DFT results

When potassium substituting for gallium (KGa) in zinc blende gallium arsenide (space group #216) (chemical potentials referenced to the elemental phases) is calculated with r2SCAN with HSE06 band edges (remark: not converged with the cell's size; not checked against measurements), the formation energy with the Fermi level at midgap is 3.25 eV and the equilibrium charge state for a mid-gap Fermi level is -1 e.
We ran harmonic transition-state theory on rev-vdW-DF2 on the dissociation of adsorbed Hf(NH)Br2 into adsorbed Hf(NH)Br and Br on the Hf/N-terminated HfN(100) surface (remark: this method missed its lab check on barriers; the program warned about an electronic state) and found that its log10 of the forward rate constant in s⁻¹ at 200 °C is 8.0, its log10 of the forward rate constant in s⁻¹ at 300 °C is 8.7, its log10 of the forward rate constant in s⁻¹ at 400 °C is 9.3 and its log10 of the reverse rate coefficient in s⁻¹ per surface site at 300 °C, for unit coverages of the reacting species is 8.4.
When interstitial hydrogen (H_i) in titanium carbide (TiC) (space group #225) (lowest-energy site, H coordinated by 1 C) is calculated with r²SCAN, the energy quantum of the softest of the three localised hydrogen vibrations with the host held fixed is 164 meV, the ħω_2 of H in the frozen host (ω_1 ≤ ω_2 ≤ ω_3) is 164 meV and the highest vibrational mode energy ħω of H (host atoms fixed) is 284 meV.
When a C atom (in CF2O; bonded to 2 F and O, and to O of the surface) of reacted COF2 (turned into CHF2O2 (with OH from the slab, on Si)) on hydroxylated α-cristobalite SiO2(101) (single silanols, 4.9 OH/nm²) (adsorbed at a surface density of 0.61 × 10¹⁴ per cm²) is calculated with PBEsol ΔSCF on r2SCAN+rVV10 geometries (remark: not checked against measurements; other products may be lower), the ΔBE(C 1s) vs. C bonded to O and 2 F in COF2(g) is -0.97 eV.
When gaseous AlClBr (name: bromochloroaluminium) is calculated with B2GP-PLYP-D3(BJ)//ωB97X-D3(BJ), the AIE is 7.67 eV.
When an isolated neutral He–Os atom pair (lowest-energy state found, with respect to the isolated atoms) is calculated with scalar-relativistic Hartree-Fock (remark: not checked against measurements; lacks spin-orbit coupling, which matters here), the pair interaction energy at an interatomic distance of 2 Å is 1.003 eV, the pair interaction energy at an interatomic distance of 2.2 Å is 0.664 eV, the pair interaction energy at an interatomic distance of 2.4 Å is 0.435 eV, the pair interaction energy at an interatomic distance of 2.6 Å is 0.280 eV, the pair interaction energy at an interatomic distance of 2.8 Å is 0.178 eV and the pair interaction energy at an interatomic distance of 3 Å is 0.112 eV.
We ran scalar-relativistic ωB97M-V on an isolated neutral Cd–Xe atom pair (lowest state identified, atoms colliding head-on, vs. initial relative kinetic energy) (remark: not checked against measurements) and found that its internuclear separation at closest approach for E = 1 eV is 2.709 angstrom, its internuclear separation at closest approach for E = 3 eV is 2.316 angstrom, its internuclear separation at closest approach for E = 10 eV is 1.915 angstrom, its internuclear separation at closest approach for E = 30 eV is 1.584 angstrom, its internuclear separation at closest approach for E = 100 eV is 1.259 angstrom and its internuclear separation at closest approach for E = 300 eV is 1.001 angstrom.
When germanium substituting for aluminum (GeAl) in alpha-alumina (space group #167) (N_defect = 1e20 cm^-3, charge state +1, free-carrier scattering omitted) is calculated with HSE06 (partly with r2SCAN force constants) + T-matrix and Boltzmann transport (remark: the same calculation in r2SCAN missed its lab check on dopants that give free carriers; the defect's scattering is probably a little low), the mode-averaged phonon-defect scattering rate at 2 THz with only the interatomic force constants (IFCs) perturbed is 0.014 ns⁻¹, the mode-averaged phonon-defect scattering rate at 3 THz with only the interatomic force constants (IFCs) perturbed is 0.091 ns⁻¹, the mode-averaged phonon-defect scattering rate at 4 THz with only the interatomic force constants (IFCs) perturbed is 0.38 ns⁻¹, the mode-averaged phonon-defect scattering rate at 6 THz with only the interatomic force constants (IFCs) perturbed is 3.3 ns⁻¹, the mode-averaged phonon-defect scattering rate at 8 THz with only the interatomic force constants (IFCs) perturbed is 14 ns⁻¹ and the mode-averaged phonon-defect scattering rate at 12 THz with only the interatomic force constants (IFCs) perturbed is 49 ns⁻¹.
When gaseous SnH3 (name: tin trihydride) is calculated with binary-encounter-Bethe (BEB) theory on Hartree-Fock orbitals with an ωB97M-V threshold (remark: not checked against measurements), the total ionization cross section at an incident electron energy of 10 eV is 0.311 Å², the total ionization cross section at an incident electron energy of 12 eV is 0.653 Å², the total ionization cross section at an incident electron energy of 15 eV is 1.75 Å², the total ionization cross section at an incident electron energy of 20 eV is 3.26 Å², the total ionization cross section at an incident electron energy of 30 eV is 4.98 Å² and the total ionization cross section at an incident electron energy of 50 eV is 5.75 Å².
When gaseous IrF2(OH)⁺ (doublet, cation of: difluoro(hydroxo)iridium) is calculated with r2SCAN-D4//ωB97X-D3(BJ), the electronic energy of the quartet relative to the doublet is 0.27 eV.
When one CO molecule in OSG network (SiCOH) of composition Si22C22O33H66 with as many CH3 groups as silicon atoms is calculated with r2SCAN on r2SCAN+rVV10 geometries (remark: not checked against measurements; the glass is a bond-switching model; may be too low, as a cell with no path isn't counted; in some cells a lower path may be missing, or the top is approximate, as no saddle converged, or what the saddle joins is unconfirmed), the 4-cell median of the bottleneck energy on the easiest permeation path through the glass, relative to the permeant in vacuum is 0.36 eV and the overall diffusion barrier along the optimal minimum-energy path (MEP) through the glass, referenced to the lowest-energy site (4-cell median) is 0.40 eV.
When an Al atom (in C4H10AlO; bonded to O and C, and to 2 Ru of the surface) of reacted AlMe2(OiPr) (split into C4H10AlO (on Ru) and CH3 (on Ru)) on bare Ru(0001) slab (adsorbed at a surface density of 0.99 × 10¹⁴ per cm²) is calculated with r2SCAN ΔSCF on r2SCAN+rVV10 geometries (remark: not checked against measurements; other products may be lower), the core-level Al 2p3/2 binding-energy shift (relative to Al bonded to O and 2 C in gaseous AlMe2(OiPr), after adding the adsorbate-free surface's work function) is -1.89 eV, the initial-state part of the Al 2p3/2 shift (relative to Al bonded to O and 2 C in gaseous AlMe2(OiPr), after adding the adsorbate-free surface's work function) is 1.29 eV and the final-state (screening) part of the Al 2p3/2 shift (relative to Al bonded to O and 2 C in gaseous AlMe2(OiPr), after adding the adsorbate-free surface's work function) is -3.18 eV.
When the reaction N-H* + MoCl5 → N-MoCl4* + HCl at a full inhibitor layer of benzotriazole (bound by benzotriazole + NH2* → C6H4N3* + NH3; 3.4 per nm²), less one molecule per cell, on a-Si3N4 slab terminated by NH2 (4.3 nm⁻²) and NH (4.3 nm⁻²) (cell footprint 1.16 nm², gas pressure set to 10 Pa) is calculated with transition-state theory on HSE06-D3(BJ)//r2SCAN+rVV10 (remark: not checked against measurements; from a constrained structure, not a true saddle; its edge-sharing tetrahedra may be unusually reactive; one patch of a glass that a learned potential made; the products lie above the transition state; the slab has a lower form; with estimated vibrations), the E_a(from adsorbed state, 400 °C) in the Arrhenius rate law is 0.49 eV, the log10 of the rate constant from the adsorbed state in s⁻¹ at 400 °C is 9.6 and the log10 of the reactive sticking coefficient at 400 °C is -0.1.
When the gas-phase dissociative ionization e⁻ + SiH2(OiPr) → SiH2⁺ + OiPr + 2 e⁻ is calculated with B2GP-PLYP-D3(BJ)//ωB97X-D3(BJ) (remark: not checked against measurements), the thermochemical threshold E_th(0 K) is 12.79 eV.
When an isolated Mo adatom on Ta(110) with 25% Cr in the top layer is calculated with GGA-PBEsol (remark: the same calculation in r2SCAN+rVV10 missed its lab check on metal adatoms; the added element's arrangement is assumed), the adsorption energy referenced to the isolated gas-phase atom (negative if bound) is -6.493 eV.
When an N vacancy near the interface of Si4O5N2 on Si(001) (0.4 Å into the amorphous Si4O5N2 from interface 1, at a site bonded to 3 Si) is calculated with TASK (remark: one site in one model; the defect moves or rebonds away from this site; the same calculation in HSE06 missed its lab check), the effective correlation energy U for defect charge q = 0 is 0.64 eV.